Simulation summary

Compound	Case	Theory	Remark	net magnetic moment (spin only) in charge state +1 [Bohr magnetons]	Minimum bond length at the C atom (C–O bond), charge state +1 [Å]	Q(C) from IAO analysis, charge state +1 [e]	Hirshfeld spin on the main spin-bearing atom, O, q = +1 [Bohr magnetons]
interstitial C near SiO2 on the (0001) and (000-1) faces of 4H-SiC	C-face (000-1) 4H-SiC/a-SiO2 interface 2, 4.5 Å into the SiO2, 1 O + 1 Si bonds when charged +2, 1 O + 2 Si bonds when charged -2	HSE06 hybrid DFT	one site in one model	1	1.165	-0.04	0.39